crystal, case, functional, remark, result
bare TiN(100), "reaction [C7H8N]* + Ru(EtCp)2 → EtCp* + [C7H8N]Ru(EtCp) (Ru(EtCp)2 = bis(ethylcyclopentadienyl)ruthenium) at a full inhibitor layer of p-toluidine (bound by toluidine → C7H8N* + ½ H2; 5.6 per nm²), 1.78 nm² cell", rev-vdW-DF2//r2SCAN+rVV10, "not checked against measurements; a surface atom is drawn up, over an unknown barrier; an inhibitor lifts off the surface, over an unknown barrier; from a constrained structure, not a true saddle; its electronic state is in doubt", transition-state energy referenced to the reactants at infinite separation 8.21 eV; barrier height measured from the adsorbed state 8.72 eV
"aminated monoclinic HfO2(001), with 3.8 bridging NH2 and 3.8 bridging OH per nm²", "reaction [C6H5N]H* + HfCl4 → [C6H5N]HfCl3* + HCl at a full inhibitor layer of aniline (bound by aniline + NH2* → C6H6N* + NH3; 3.8 per nm²), less one molecule per cell,, 1.06 nm² cell, gas at 10 Pa", transition-state theory on rev-vdW-DF2//r2SCAN+rVV10, "not checked against measurements; from a constrained structure, not a true saddle; the slab has a lower form; the true top may be higher; with estimated vibrations", "log10 of the site-normalized net reaction rate in s⁻¹ at 150 °C, with competing channels neglected -1.5; log10 of the site-normalized net reaction rate in s⁻¹ at 250 °C, with competing channels neglected 1.1; log10 of the site-normalized net reaction rate in s⁻¹ at 350 °C, with competing channels neglected 1.0"
"W(110)-(2×1)-O (0.5 ML, threefold hollow sites)", "bis(ethylcyclopentadienyl)ruthenium adsorbed on a full inhibitor layer of butanethiol (bound by BuSH → C4H9S* + ½ H2; 5.3 per nm²), at a gas pressure of 10 Pa, in a 1.70 nm² simulation cell", transition-state theory on r2SCAN+rVV10, not checked against measurements; with estimated vibrations, "log10 of the equilibrium site occupancy (fraction of sites) by the intact molecule at 250 °C, neglecting reactions -8.9"
bare copper(111), "reaction Ir(MeCp)(chd) → Ir(MeCp)* + chd* (Ir(MeCp)(chd) = (1,3-cyclohexadiene)(methylcyclopentadienyl)iridium), simulation cell cross-section 0.88 nm²", optB88-vdW//r2SCAN+rVV10, r2SCAN+rVV10 missed its lab check on barriers, barrier height measured from the adsorbed state 0.87 eV; transition-state energy referenced to the reactants at infinite separation 0.05 eV
"distorted cubic TaN(100), bare", "bis(acetylacetonato)dioxomolybdenum adsorbed, simulation cell cross-section 1.54 nm²", transition-state theory on r2SCAN+rVV10, not checked against measurements; a structure isn't fully relaxed; crowded by its periodic images; the adsorbed molecule has a nearly broken bond; the ideal slab's distortion is peculiar to this cell, "activation energy for molecular desorption from the Arrhenius equation at 250 °C 8.19 eV; log10 of the pre-exponential for desorption of the adsorbed molecule without reaction, in s⁻¹, at 250 °C 23.7; log10 of the rate constant for non-dissociative desorption in s⁻¹ at 150 °C -73.9; log10 of the rate constant for non-dissociative desorption in s⁻¹ at 250 °C -55.2; log10 of the rate constant for non-dissociative desorption in s⁻¹ at 350 °C -42.6; log10 of the rate constant for non-dissociative desorption in s⁻¹ at 450 °C -33.4"
amorphous SiO2 with 4.1 OH per nm², "reaction [C7H5O2]* + Ru(tmm)(CO)3 → [C7H5O2]Ru(tmm)(CO)2* + CO (Ru(tmm)(CO)3 = tricarbonyl(trimethylenemethane)ruthenium) at a full inhibitor layer of benzoic acid (bound by PhCOOH + OH* → C7H5O2* + H2O; 3.4 per nm²), 1.45 nm² cell", rev-vdW-DF2//r2SCAN+rVV10, not checked against measurements; one patch of a glass that a learned potential made; the slab has a lower form, "transition-state energy referenced to the reactants at infinite separation 1.51 eV; barrier height measured from the adsorbed state 2.01 eV; ΔE, separated reactants → adsorbed products 1.09 eV; overall energy change of reaction from isolated reactants to isolated products 1.22 eV"
"Si(100)-(2×1), with one OH and one H on each dimer, and every OH on the same side of the row", "reaction O-H* + Ru(tmm)(CO)3 → O-Ru(CO)3(tmm·H)* (Ru(tmm)(CO)3 = tricarbonyl(trimethylenemethane)ruthenium) at a full inhibitor layer of (dimethylamino)trimethylsilane (bound by SiMe3(NMe2) + H* → SiC3H9* + C2H7N; 3.4 per nm²), less one molecule per cell,, 1.18 nm² cell, gas at 10 Pa", transition-state theory on optB88-vdW//r2SCAN+rVV10, "not checked against measurements; the product can fall back, so it assumes a further step that takes 1 s; with estimated vibrations", "log10 of the site-normalized net reaction rate in s⁻¹ at 150 °C, with competing channels neglected -14.0; log10 of the site-normalized net reaction rate in s⁻¹ at 250 °C, with competing channels neglected -14.0; log10 of the site-normalized net reaction rate in s⁻¹ at 350 °C, with competing channels neglected -14.0"
bare Ru(0001), "reaction Ru(acac)3 → C15H20O6Ru* + H* (by C-H scission; Ru(acac)3 = tris(acetylacetonato)ruthenium) at a full inhibitor layer of acetic acid (bound by AcOH → C2H3O2* + ½ H2; 7.6 per nm²), 1.57 nm² cell", r2SCAN+rVV10, "the inhibitors move aside, over an unknown barrier", d(C–H) of the reacting pair at the TS 1.69 Å; d(H–Ru) of the reacting pair at the TS 1.98 Å; d(C–Ru) of the reacting pair at the TS 3.60 Å